Simulation summary

| compound | case | functional | remark | adsorption-induced change in the spin magnetic moment of the ferromagnetic slab [μB per molecule] |
|---|---|---|---|---|
| clean cobalt (0001) surface | ordered monolayer of the thiol C8H18S (R-SH → RS* + ½ H2, R = octyl), 1-molecule cell, 3.81 molecules/nm² | rev-vdW-DF2 | not checked against measurements; uncertain by about 0.2 μB | -0.6 |